Computed values

TiP-type HfP [P63/mmc]
functional: r2SCAN
colour CIELAB (L*): 77
colour CIELAB (a*): -3
colour CIELAB (b*): 9
colour CIELAB (C*): 10

GaSnO2 [R-3m]
functional: r2SCAN
colour CIELAB (L*): 86
colour CIELAB (a*): -2
colour CIELAB (b*): 5
colour CIELAB (C*): 5

Ba3Zn3Al [Cmcm]
functional: r2SCAN
colour CIELAB (L*): 81
colour CIELAB (a*): -2
colour CIELAB (b*): 10
colour CIELAB (C*): 10

BaZn2GeSi [I4mm]
functional: r2SCAN
colour CIELAB (L*): 77
colour CIELAB (a*): 2
colour CIELAB (b*): -3
colour CIELAB (C*): 4

WMo8 [I4/mmm]
functional: r2SCAN
colour CIELAB (L*): 81
colour CIELAB (a*): 1
colour CIELAB (b*): -1
colour CIELAB (C*): 1

Sr2Pd6SnAs [R-3m]
functional: r2SCAN
colour CIELAB (L*): 76
colour CIELAB (a*): 0.00
colour CIELAB (b*): 1
colour CIELAB (C*): 1

Ir2Ge5 [C2/c]
functional: r2SCAN
colour CIELAB (L*): 73
colour CIELAB (a*): 2
colour CIELAB (b*): -2
colour CIELAB (C*): 3

TiNbMoPd [P4mm]
functional: r2SCAN
colour CIELAB (L*): 83
colour CIELAB (a*): -3
colour CIELAB (b*): 2
colour CIELAB (C*): 4

BaCu2Ga [Pmmn]
functional: r2SCAN
colour CIELAB (L*): 82
colour CIELAB (a*): -5
colour CIELAB (b*): 15
colour CIELAB (C*): 16

Hf2ZrRh3 [P4/mmm]
functional: r2SCAN
colour CIELAB (L*): 74
colour CIELAB (a*): -1
colour CIELAB (b*): 11
colour CIELAB (C*): 11

AgAu3 [P63/mmc]
functional: r2SCAN
colour CIELAB (L*): 86
colour CIELAB (a*): 11
colour CIELAB (b*): 17
colour CIELAB (C*): 20

Ta2Ru3Zn [P4/mmm]
functional: r2SCAN
colour CIELAB (L*): 79
colour CIELAB (a*): 1
colour CIELAB (b*): 1
colour CIELAB (C*): 2

NbNiSn [P6_3/mmc]
functional: r2SCAN
colour CIELAB (L*): 75
colour CIELAB (a*): 0.00
colour CIELAB (b*): 4
colour CIELAB (C*): 4

ZrIrSi [P-62m]
functional: r2SCAN
colour CIELAB (L*): 77
colour CIELAB (a*): -2
colour CIELAB (b*): 4
colour CIELAB (C*): 4

Ti4Ru [R-3m]
functional: r2SCAN
colour CIELAB (L*): 80
colour CIELAB (a*): 0.00
colour CIELAB (b*): 0.00
colour CIELAB (C*): 0.00

RuRh4In5 [P4/mmm]
functional: r2SCAN
colour CIELAB (L*): 75
colour CIELAB (a*): 1
colour CIELAB (b*): 2
colour CIELAB (C*): 2

P2Te [C2/m]
functional: r2SCAN+rVV10
colour CIELAB (L*): 68
colour CIELAB (a*): 3
colour CIELAB (b*): 0.00
colour CIELAB (C*): 3

Cu5Zn2Ga2 [C2/m]
functional: r2SCAN
colour CIELAB (L*): 84
colour CIELAB (a*): 4
colour CIELAB (b*): 8
colour CIELAB (C*): 9

TiPd7Cu4 [P-3m1]
functional: r2SCAN
colour CIELAB (L*): 84
colour CIELAB (a*): 1
colour CIELAB (b*): 4
colour CIELAB (C*): 4

ErPt4In [F-43m]
functional: r2SCAN
colour CIELAB (L*): 81
colour CIELAB (a*): -8
colour CIELAB (b*): 5
colour CIELAB (C*): 9

LaCu2Ga2 [P4/nmm]
functional: r2SCAN
colour CIELAB (L*): 78
colour CIELAB (a*): 3
colour CIELAB (b*): 5
colour CIELAB (C*): 6

Ag4Au4Ge [I4/mmm]
functional: r2SCAN
colour CIELAB (L*): 89
colour CIELAB (a*): 2
colour CIELAB (b*): 12
colour CIELAB (C*): 12

LiNb2B6 [P6/mmm]
functional: r2SCAN
colour CIELAB (L*): 78
colour CIELAB (a*): 2
colour CIELAB (b*): 3
colour CIELAB (C*): 4

Mg5Au3Sn [P6_3/mcm]
functional: r2SCAN
colour CIELAB (L*): 92
colour CIELAB (a*): 0.00
colour CIELAB (b*): 3
colour CIELAB (C*): 3